First-principles data

HSE06 hybrid DFT gives Cd2PI in P3m1 (biaxially strained by -0.8% in the (0001) plane) a computed smallest direct gap of 0.697 eV.

rSCAN gives NaCl-type strontium monoselenide (at a pressure of 4 GPa) a computed smallest direct gap of 3.091 eV. When SrSe (NaCl type, Fm-3m) at ambient pressure is measured, the smallest direct gap is 4.47 eV (single crystal, 2 K, direct gap at X point).